DFT results

Formula & Case & Method & Remark & log10 of the ratio of the uptake rate on W(110) to that on Si$_{3}$N$_{4}$ at 250 °C \\
\hline
bare W(110) versus amorphous Si3N4 with 4.3 NH2 and 4.3 NH per nm² & initial uptake of MoCl5 after the inhibitor acetic acid (100 Pa; a layer with a one-molecule gap in each cell wherever it stays), precursor at 10 Pa & transition-state theory on r2SCAN+rVV10 (no better than guessing on published processes) & this method missed its lab check on sticking probabilities; first steps on ideal surfaces, not a film's selectivity; one patch of a glass that a learned potential made; the slab has a lower form; this approach missed its lab check on selectivity; uptake on Si3N4 is rough; uptake on W(110) is rough & 0.0 \\